1. LaN$_2$Ti in P4/nmm: r2SCAN meta-GGA magnetic moment 0.00 μB per atom
2. double perovskite La$_2$NiO$_6$Ti: r2SCAN+U magnetic moment 0.00 μB per atom